TiN(111), with a full layer of O in the places of the next N, and H on one O in three, reaction O-H* + MoO2(acac)2 → O-MoO2(acac)* + Hacac (MoO2(acac)2 = bis(acetylacetonato)dioxomolybdenum), 1.62 nm² cell, gas at 10 Pa
functional: transition-state theory on optB88-vdW//r²SCAN+rVV10
remark: r2SCAN+rVV10 missed its lab check on sticking probabilities; a structure isn't fully relaxed; includes a rearrangement of the surface; other bonds change too; the path was followed in a higher electronic state
common logarithm of the net per-site reaction rate in s⁻¹ at 150 °C, competition from other reactions ignored: -5.6
common logarithm of the net per-site reaction rate in s⁻¹ at 250 °C, competition from other reactions ignored: -2.2
common logarithm of the net per-site reaction rate in s⁻¹ at 350 °C, competition from other reactions ignored: -2.1
common logarithm of the net per-site reaction rate in s⁻¹ at 450 °C, competition from other reactions ignored: -2.3

clean tungsten (110) surface, reaction Hf(NMe2)4 → Hf(NMe2)3* + NMe2* (Hf(NMe2)4 = tetrakis(dimethylamido)hafnium) at a full inhibitor layer of CF3C2H4SH (bound by CF3C2H4SH → C3H4SF3* + ½ H2; 6.1 per nm²), 1.48 nm² periodic slab model
functional: rev-vdW-DF2//r²SCAN+rVV10
remark: not checked against measurements; a surface atom is drawn up, over an unknown barrier; from a constrained structure, not a true saddle
transition-state energy referenced to the reactants at infinite separation: 9.31 eV
energy barrier with respect to the adsorbed state: 9.82 eV
transition-state destabilization by the inhibitor (positive if raised), inhibited minus uninhibited surface at their respective best sites: 12.31 eV

O-Ru(EtCp)*-modified a-SiO$_2$ (4.1 OH per square nanometre), the chemisorbed product of O-H* + Ru(EtCp)(NC4H4) → O-Ru(EtCp)* + pyrrole, H2 adsorbed, 1.45 nm² supercell, gas pressure 10 Pa
functional: transition-state theory on optB88-vdW//r²SCAN+rVV10
remark: not checked against measurements; one patch of a glass that a learned potential made; the precursor's own reaction is doubtful; the slab has a lower form
log10 θ$_{eq}$ of the intact molecule at 250 °C, neglecting reactions: -7.6

amorphous HfO$_2$ with 6.7 OH/nm², reaction O-H* + Hf(OtBu)4 → O-Hf(OtBu)3* + tBuOH (Hf(OtBu)4 = tetrakis(tert-butoxo)hafnium) at a full inhibitor layer of (dimethylamino)trimethylsilane (bound by SiMe3(NMe2) + H* → SiC3H9* + C2H7N; 2.5 per nm²), 1.19 nm² supercell, gas pressure 10 Pa
functional: transition-state theory on ωB97M-V//r²SCAN+rVV10
remark: not checked against measurements; a surface atom is drawn up, over an unknown barrier; an unconfirmed saddle; crowded by its periodic images; one patch of a glass that a learned potential made; the top may be a constrained point on the way into the layer; with estimated vibrations
log10(k/s⁻¹) from the adsorbed state at 250 °C: -2.9

clean ruthenium (0001) surface, tricarbonyl(trimethylenemethane)ruthenium adsorbed on a full inhibitor layer of CF3C2H4SH (bound by CF3C2H4SH → C3H4SF3* + ½ H2; 5.7 per nm²), less one molecule per cell,, 1.57 nm² periodic slab model
functional: optB88-vdW//r²SCAN+rVV10
remark: not checked against measurements; the reference layer relaxed to a lower form
adsorption energy for molecular (undissociated) adsorption, negative if favourable: -0.84 eV

clean copper (111) surface, reaction HfCl4 → HfCl3* + Cl* at a full inhibitor layer of imidazole (bound by imidazole → C3H3N2* + ½ H2; 6.1 per nm²), less one molecule per cell,, 1.48 nm² supercell, gas pressure 10 Pa
functional: transition-state theory on r²SCAN+rVV10
remark: not checked against measurements; with estimated vibrations
log10 of the forward prefactor in s⁻¹ at 250 °C, with the adsorbed state as the initial state: 13.1
log10(k/s⁻¹) from the adsorbed state at 250 °C: -0.8

a-Si$_3$N$_4$ with 4.3 NH$_2$/nm² and 4.3 NH/nm², reaction [C8H18O3P]* + Mo(CO)6 → [C8H18O3P]Mo(CO)5* + CO at a full inhibitor layer of octylphosphonic acid (bound by OctPO3H2 + NH2* → PC8H18O3* + NH3; 4.3 per nm²), 1.16 nm² periodic slab model
functional: rev-vdW-DF2//r²SCAN+rVV10
remark: not checked against measurements; from a constrained structure, not a true saddle; its edge-sharing tetrahedra may be unusually reactive; one patch of a glass that a learned potential made; the slab has a lower form
transition-state energy referenced to the reactants at infinite separation: 4.32 eV
energy barrier with respect to the adsorbed state: 4.71 eV